According to r²SCAN, alpha-CdSO4 has an energy of formation of -1.53 eV/atom. When it is measured, the formation enthalpy is -933.4 kJ/mol, or -1.612 eV/atom (single crystal, 298 K).

According to r²SCAN, Lu2OCl4 (space group P42/nnm, tetragonal) has an energy of formation of -2.75 eV/atom.

According to r2SCAN+rVV10, ScMgAu2 (space group Fm-3m, cubic) has an energy of formation of -0.76 eV/atom.

At the r2SCAN+rVV10 level, Si2O3Cl2 (space group P321, trigonal) shows an energy of formation of -2.46 eV/atom.

At the HSE06+D3 level, Tl5Se2Br (space group I4/mcm, tetragonal) shows an energy of formation of -0.51 eV/atom. Experiment gives Tl5Se2Br (I4/mcm) a formation enthalpy of -384.3 kJ/mol (298 K, EMF).

According to r2SCAN+rVV10, NaY2GaSe4 (space group C2/m) has an energy of formation of -1.70 eV/atom.

At the r²SCAN level, CaNiSi (space group Pnma, orthorhombic) shows an energy of formation of -0.52 eV/atom.

At the rev-vdW-DF2 level, TaS3 (space group P21/m, monoclinic) shows an energy of formation of -0.88 eV/atom.

At the r²SCAN level, Th4CN3 (space group Pm-3m, cubic) shows an energy of formation of -1.41 eV/atom.

According to r²SCAN, NdYTe3 (space group Cmcm, orthorhombic) has an energy of formation of -1.70 eV/atom.

At the r²SCAN level, La2Cu8Al2H (space group P2, monoclinic) (non-spin-polarized) shows an energy of formation of -0.27 eV/atom.

At the r²SCAN level, Ca3O2(OH)2 (space group R-3m, rhombohedral) shows an energy of formation of -2.54 eV/atom.

At the r²SCAN level, RhIr2Pt2 (space group I4/mmm, tetragonal) shows an energy of formation of 0.02 eV/atom.

At the r2SCAN+rVV10 level, LiReO2F4 (space group P-421m, tetragonal) shows an energy of formation of -2.45 eV/atom.

According to r²SCAN, NaVN2 (space group Cmce, orthorhombic) has an energy of formation of -0.82 eV/atom.

According to GGA-PBE, Ba4Bi2O (space group I4/mmm, tetragonal) has an energy of formation of -1.46 eV/atom.

According to r2SCAN+rVV10, Cs2TeSe3 (space group Pnma) has an energy of formation of -0.82 eV/atom.

According to r²SCAN, CeCuAs2 (space group P4/nmm, tetragonal) has an energy of formation of -0.95 eV/atom.

According to r²SCAN, CsZnSnF5 (space group P-1, triclinic) has an energy of formation of -2.62 eV/atom.

At the r²SCAN level, Hf2PON (space group P3m1, trigonal) shows an energy of formation of -2.21 eV/atom.

At the r²SCAN level, defect chalcopyrite HgIn2Se4 shows an energy of formation of -0.60 eV/atom.

At the r²SCAN level, Cu2GeS3 (space group Imm2, orthorhombic) shows an energy of formation of -0.41 eV/atom. Experiment gives Cu2GeS3 (Cc) a formation enthalpy of -226 kJ/mol (298 K, EMF).

At the r²SCAN level, Hg3(BO3)2 (space group R-3c, rhombohedral) shows an energy of formation of -1.42 eV/atom.

According to r²SCAN, MgAu2 (space group I4/mmm, tetragonal) has an energy of formation of -0.47 eV/atom.

At the r2SCAN+rVV10 level, Sn2P2S6 (space group Pc) shows an energy of formation of -0.43 eV/atom.

At the r2SCAN+rVV10 level, La2GeI2 (space group R-3m, rhombohedral) shows an energy of formation of -1.49 eV/atom.

At the r²SCAN level, CsCl-type ZrOs shows an energy of formation of -0.63 eV/atom.

According to r²SCAN, PrYPd2 (space group Pmmn, orthorhombic) has an energy of formation of -0.86 eV/atom.

At the r2SCAN+rVV10 level, Na6MgCl8 (space group Fm-3m, cubic) shows an energy of formation of -2.17 eV/atom.

At the HSE06+D3 level, Cu2AlTeI3 (space group Cm, monoclinic) shows an energy of formation of -0.43 eV/atom.

According to r2SCAN+D4, LaOBr (space group P4/nmm) has an energy of formation of -3.33 eV/atom.

According to r2SCAN+rVV10, K2TiS3 (space group C2/c) has an energy of formation of -1.60 eV/atom.